DFT results

The (11-20) face of ordered CaCuAs0.5Sb0.5 [P-6m2] (8.6-Å-thick slab) was studied in HSE06 hybrid DFT, where its electron affinity χ equals 2.98 eV.
The (11-20) face of ordered In0.75Ga0.25P0.5Sb0.5 [R3m] (10.8-Å-thick slab) was studied in vdW-DF2, where its electron affinity χ equals 4.47 eV.
The (11-20) face of ordered Cd0.75Zn0.25S0.75Te0.25 [R3m] (12.4-Å-thick slab) was studied in TASK, where its electron affinity χ equals 3.71 eV.
The (010) surface of MgZnSe2 [Pmc21] (14.2 Å film) was studied in WC, where its electron affinity χ equals 3.89 eV.
The (0 1 0) face of TlNa2As [P21/m] (4.5-Å-thick slab) was studied in r²SCAN+D4, where its electron affinity χ equals 2.14 eV.
Within DFT-LDA, an isolated sheet of TeS2 [C2] (layer count 2) is found to have an electron affinity χ of 4.26 eV.
Within r²SCAN+D3(BJ)-ATM, the (0 0 1) face of orthorhombic YLaO3 [Pnma] (11.7-Å-thick slab) is found to have an electron affinity χ of 1.52 eV.
Within HSEsol, the (11-20) face of Pb3Mg2S4Se [R-3m] (6.0-Å-thick slab) is found to have an electron affinity χ of 4.27 eV.
Within HISS, the (010) surface of Mg3S2Se [Immm] (5.3 Å film) is found to have an electron affinity χ of 2.15 eV.
An isolated sheet of SnZrS3Se [Cm] (1 monolayer) was studied in HSE06+D3 (remark: doubtful), where its electron affinity χ equals 6.00 eV.
The (1 0 0) face of ordered Cd0.6Hg0.4Se0.2Te0.8 [Imm2] (9.1-Å-thick slab) was studied in PBEsol+D3(BJ), where its electron affinity χ equals 4.02 eV.
Within sX-LDA, the (010) surface of InGaAsSb [Cm] (10.8 Å film) is found to have an electron affinity χ of 4.19 eV.
The (0 0 1) face of PdRb2H2 [I4/mmm] (6.3-Å-thick slab) was studied in AM05, where its electron affinity χ equals 0.36 eV.
The (11-20) face of ordered In0.5Ga0.5P [P3m1] (6.0-Å-thick slab) was studied in DFT (PBEsol), where its electron affinity χ equals 4.50 eV.
The (1 1 0) face of In2PBi [I-42d] (6.7-Å-thick slab) was studied in r2SCAN meta-GGA, where its electron affinity χ equals 4.30 eV.
The (1 0 0) face of BaH2TeO2F4 [Pmn21] (4.1-Å-thick slab) was studied in rMS-RPBEl, where its electron affinity χ equals 1.26 eV.
The (1 0 0) face of HgPb2F6 [Immm] (8.2-Å-thick slab) was studied in DFT (PBEsol), where its electron affinity χ equals 3.56 eV.
The (0 0 1) face of scheelite-type ReNaO4 (8.7-Å-thick slab) was studied in SCAN, where its electron affinity χ equals 4.59 eV.
Within DFT (PBEsol), the (001) surface of BeP2 [P41212] (17.0 Å film) is found to have an electron affinity χ of 4.21 eV.
Within HSE06+D3, an isolated sheet of MoMgO4 [C2/c] (layer count 2) is found to have an electron affinity χ of 4.42 eV.
Within AM05, the (10-11) face of NbKO3 [R-3] (9.1-Å-thick slab) is found to have an electron affinity χ of 1.61 eV.
The (1 0 0) face of Cs2TeCl4Br2 [I4/mmm] (11.3-Å-thick slab) was studied in DFT-LDA, where its electron affinity χ equals 4.05 eV.
The (11-20) face of ordered Cd0.25Zn0.75Se0.5Te0.5 [R3m] (6.3-Å-thick slab) was studied in r2SCAN meta-GGA, where its electron affinity χ equals 3.56 eV.
The (1 0 0) face of BiCuS2 [Fdd2] (7.6-Å-thick slab) was studied in r2SCAN meta-GGA, where its electron affinity χ equals 3.38 eV.
The (0 1 0) face of AlGaS2Se [Cm] (9.3-Å-thick slab) was studied in WC (remark: doubtful: the cells may differ in a second way, such as a distortion that only some of them made, so their differences needn't come from the stated change), where its electron affinity χ equals 3.59 eV.
Within HSE06 hybrid DFT, the (1 1 0) face of InTlF3 [C2/m] (4.2-Å-thick slab) is found to have an electron affinity χ of 2.75 eV.
Within r²SCAN+D3(BJ)-ATM, an isolated sheet of Bi5SbS3Te6 (remark: doubtful) is found to have an electron affinity χ of 4.44 eV.
Within PBEsol+D3(BJ), the (0 1 0) face of Al2Si2O7 [P21/c] (14.0-Å-thick slab) is found to have an electron affinity χ of 3.58 eV.
The (11-20) surface of In2Al2P3As [P3m1] (10.1 Å film) was studied in DFT-LDA, where its electron affinity χ equals 4.04 eV.
A sheet of BiIn2Sb3Te9 [Cm] (1 layer) was studied in r²SCAN+D3(BJ)-ATM, where its electron affinity χ equals 4.75 eV.
The (1 1 0) face of In2Co3O8 [C2/m] (4.9-Å-thick slab) was studied in HISS (remark: doubtful: this k-mesh is coarse for a metal), where its electron affinity χ equals 6.01 eV.
A slab model of the (110) surface of Ga2Cs2As2O (with a thickness of about 8 Å, orientation given in the ordered crystal's own axes) was studied in r2SCAN meta-GGA, where its electron affinity χ equals 1.44 eV.